Computed values

With DD-r²SCAN, we obtain for a complex of a substitutional O impurity at the N site and interstitial H (O(N)–H(i)) in hexagonal GaN (spin-polarized, total moment 0 μB at charge state +2 and 1 μB at charge state +1, not the lowest-energy structure but a metastable one at charge state +2) (remark: one charge is never the lowest (negative U); the pair isn't bound at some charges; such values missed their lab check) a relaxation energy (charge +2, from the geometry of charge +1) of 1.18 eV, a Huang Rhys factor (charge +2, from the geometry of charge +1) of 43, an effective phonon energy (charge +2, along the +2/+1 configuration coordinate) of 25 meV, an effective phonon energy (charge +1, along the +2/+1 configuration coordinate) of 26 meV and an emission width at 0 K (hole capture at charge +1) of 0.44 eV.

Calculations on a complex of a substitutional Pt impurity and a substitutional Te impurity (Pt(Si)–Te(Si)) in Si-I (total spin moment of 1 μB in the +1 charge state and 0 μB in the 0 charge state) with DD-r²SCAN (remark: the spin is unsure; such values missed their lab check) yield a relaxation energy (charge +1, from the geometry of charge 0) of 0.17 eV, a Huang Rhys factor (charge +1, from the geometry of charge 0) of 12, an effective phonon energy (charge +1, along the +1/0 configuration coordinate) of 14 meV, a relaxation energy (charge 0, from the geometry of charge +1) of 0.15 eV, a Huang Rhys factor (charge 0, from the geometry of charge +1) of 12 and an effective phonon energy (charge 0, along the +1/0 configuration coordinate) of 13 meV.

Calculations on W on Hf's site next to interstitial H in HfZrO4 (Pc) (net spin 2 μB at charge +1 and 1 μB at charge 0, in a metastable form at charge +1) with r2SCAN (remark: a lower electronic state was found; from an extrapolated curve; such values missed their lab check) yield a relaxation energy (charge 0, from the geometry of charge +1) of 2.43 eV.

With HSE06, we obtain for a substitutional Fe impurity at the Si site (Fe(Si)) in orthorhombic Si2N2O (Cmc21, No. 36) (total spin moment of 5 μB in the -1 charge state and 4 μB in the -2 charge state) (remark: such values missed their lab check) a relaxation energy (charge -1, from the geometry of charge -2) of 0.79 eV, a Huang Rhys factor (charge -1, from the geometry of charge -2) of 13, an effective phonon energy (charge -1, along the -1/-2 configuration coordinate) of 47 meV, a relaxation energy (charge -2, from the geometry of charge -1) of 0.76 eV, a Huang Rhys factor (charge -2, from the geometry of charge -1) of 13 and an effective phonon energy (charge -2, along the -1/-2 configuration coordinate) of 44 meV.

Calculations on Y on Ca's site in CaF2 (Fm-3m) (net spin 1 μB at charge 0 and 0 μB at charge -1, in a metastable form at charge -1) with DD-r²SCAN (remark: one charge is never the lowest (negative U); such values missed their lab check) yield a relaxation energy (charge 0, from the geometry of charge -1) of 1.62 eV, a Huang Rhys factor (charge 0, from the geometry of charge -1) of 41, an effective phonon energy (charge 0, along the 0/-1 configuration coordinate) of 33 meV, an effective phonon energy (charge -1, along the 0/-1 configuration coordinate) of 38 meV and an emission width at 0 K (hole capture at charge -1) of 0.64 eV.

With r2SCAN, we obtain for a substitutional W impurity at the Hf site (W(Hf)) in orthorhombic HfO2 (Pca21, No. 29) (total spin moment of 0 μB in the -4 charge state and 1 μB in the -5 charge state) (remark: one charge is never the lowest (negative U); an unsure charge correction; one charge would lose its carrier to a band; such values missed their lab check) a relaxation energy (charge -4, from the geometry of charge -5) of 0.91 eV, a Huang Rhys factor (charge -4, from the geometry of charge -5) of 29, an effective phonon energy (charge -4, along the -4/-5 configuration coordinate) of 24 meV, an effective phonon energy (charge -5, along the -4/-5 configuration coordinate) of 24 meV and an emission width at 0 K (hole capture at charge -5) of 0.48 eV.

With HSE06, we obtain for a complex of a substitutional B impurity and a substitutional S impurity (B(Ge)–S(Ge)) in diamond-cubic Ge (total spin moment of 0 μB in the +1 charge state and 1 μB in the 0 charge state) (remark: such values missed their lab check) a relaxation energy (charge +1, from the geometry of charge 0) of 0.26 eV, a Huang Rhys factor (charge +1, from the geometry of charge 0) of 18, an effective phonon energy (charge +1, along the +1/0 configuration coordinate) of 15 meV, a relaxation energy (charge 0, from the geometry of charge +1) of 0.09 eV, a Huang Rhys factor (charge 0, from the geometry of charge +1) of 7.3 and an effective phonon energy (charge 0, along the +1/0 configuration coordinate) of 13 meV.

With HISS, we obtain for a complex of a substitutional In impurity at the Zn site and an O vacancy (In(Zn)–V(O)) in wurtzite ZnO (P63mc, No. 186) (spin-polarized, total moment 0 μB at charge state +3 and 1 μB at charge state +2, not the lowest-energy structure but a metastable one at charge state +2) (remark: one charge is never the lowest (negative U); the pair isn't bound at some charges; from an extrapolated curve; such values missed their lab check) a relaxation energy (charge +2, from the geometry of charge +3) of 1.40 eV.

Calculations on a vacancy of O in theta-Al2O3 (C2/m) (on the O site with 3 Al neighbours at a mean 1.79 Å, net spin 1 μB at charge +1 and 0 μB at charge 0, in a metastable form at charge +1) with DD-r²SCAN (remark: one charge is never the lowest (negative U); such values missed their lab check) yield a relaxation energy (charge +1, from the geometry of charge 0) of 1.60 eV, a Huang Rhys factor (charge +1, from the geometry of charge 0) of 29, an effective phonon energy (charge +1, along the +1/0 configuration coordinate) of 47 meV, a relaxation energy (charge 0, from the geometry of charge +1) of 1.65 eV, a Huang Rhys factor (charge 0, from the geometry of charge +1) of 28 and an effective phonon energy (charge 0, along the +1/0 configuration coordinate) of 53 meV.

With DD-r²SCAN, we obtain for a substitutional Zn impurity at the Y site (Zn(Y)) in bixbyite Y2O3 (6-coordinate Y site, mean Y–O bond length 2.28 Å, spin-only moments 0 μB (charge -1) and 1 μB (charge -2)) (remark: it has rearranged away from the named sites; one charge is never the lowest (negative U); from an extrapolated curve; such values missed their lab check) a relaxation energy (charge -2, from the geometry of charge -1) of 1.63 eV.

With HISS, we obtain for a complex of a substitutional Sn impurity at the In site and a substitutional W impurity at the In site (Sn(In)–W(In)) in monoclinic InGaZnO4 (P2/m, No. 10) (cation-ordered, two In sites, one 6-fold O-coordinated at a mean 2.19 Å, the other 6-fold O-coordinated at a mean 2.19 Å, total moment 1 μB (charge +3) and 2 μB (charge +2), metastable at charge +3) (remark: the pair isn't bound at some charges; such values missed their lab check) a relaxation energy (charge +3, from the geometry of charge +2) of 1.11 eV, a Huang Rhys factor (charge +3, from the geometry of charge +2) of 27, an effective phonon energy (charge +3, along the +3/+2 configuration coordinate) of 37 meV, a relaxation energy (charge +2, from the geometry of charge +3) of 1.16 eV, a Huang Rhys factor (charge +2, from the geometry of charge +3) of 29 and an effective phonon energy (charge +2, along the +3/+2 configuration coordinate) of 36 meV.

Calculations on interstitial Al in wurtzite AlN (P63mc) (net spin 0 μB at charge +3 and 1 μB at charge +2, in a metastable form at charge +2) with r2SCAN (remark: one charge is never the lowest (negative U); from an extrapolated curve; such values missed their lab check) yield a relaxation energy (charge +2, from the geometry of charge +3) of 1.44 eV.

Calculations on interstitial B (B(i)) in alpha-quartz SiO2 (spin-polarized, total moment 0 μB at charge state +1 and 1 μB at charge state 0, not the lowest-energy structure but a metastable one at charge state 0) with DD-r²SCAN (remark: one charge is never the lowest (negative U); such values missed their lab check) yield a relaxation energy (charge +1, from the geometry of charge 0) of 1.89 eV, a Huang Rhys factor (charge +1, from the geometry of charge 0) of 73, an effective phonon energy (charge +1, along the +1/0 configuration coordinate) of 22 meV, an effective phonon energy (charge 0, along the +1/0 configuration coordinate) of 23 meV and an emission width at 0 K (hole capture at charge 0) of 0.63 eV.

With r2SCAN, we obtain for a substitutional Co impurity at the Zn site (Co(Zn)) in sphalerite (ZnS) (total spin moment of 3 μB in the 0 charge state and 2 μB in the -1 charge state) (remark: such values missed their lab check) a relaxation energy (charge 0, from the geometry of charge -1) of 0.27 eV, a Huang Rhys factor (charge 0, from the geometry of charge -1) of 12, an effective phonon energy (charge 0, along the 0/-1 configuration coordinate) of 19 meV, a relaxation energy (charge -1, from the geometry of charge 0) of 0.25 eV, a Huang Rhys factor (charge -1, from the geometry of charge 0) of 11 and an effective phonon energy (charge -1, along the 0/-1 configuration coordinate) of 18 meV.

Calculations on a substitutional Cr impurity at the Ti site (Cr(Ti)) in tetragonal SrTiO3 (total spin moment of 0 μB in the +2 charge state and 1 μB in the +1 charge state) with DD-r²SCAN (remark: the same atoms are lower as another defect; a lower electronic state was found; depends on the cell's size; may include a distortion of the host itself; such values missed their lab check) yield a relaxation energy (charge +2, from the geometry of charge +1) of 0.95 eV, a Huang Rhys factor (charge +2, from the geometry of charge +1) of 20, an effective phonon energy (charge +2, along the +2/+1 configuration coordinate) of 39 meV, a relaxation energy (charge +1, from the geometry of charge +2) of 0.99 eV, a Huang Rhys factor (charge +1, from the geometry of charge +2) of 22 and an effective phonon energy (charge +1, along the +2/+1 configuration coordinate) of 36 meV.

Calculations on a complex of a substitutional Mg impurity at the Si site and a substitutional P impurity at the C site (Mg(Si)–P(C)) in 4H-SiC (on the quasi-cubic site of C and the quasi-cubic site of Si, net spin 3 μB at charge +2 and 2 μB at charge +1) with DD-r²SCAN (remark: the spin is unsure; such values missed their lab check) yield a relaxation energy (charge +2, from the geometry of charge +1) of 0.38 eV, a Huang Rhys factor (charge +2, from the geometry of charge +1) of 6.1, an effective phonon energy (charge +2, along the +2/+1 configuration coordinate) of 54 meV, a relaxation energy (charge +1, from the geometry of charge +2) of 0.42 eV, a Huang Rhys factor (charge +1, from the geometry of charge +2) of 6.4 and an effective phonon energy (charge +1, along the +2/+1 configuration coordinate) of 59 meV.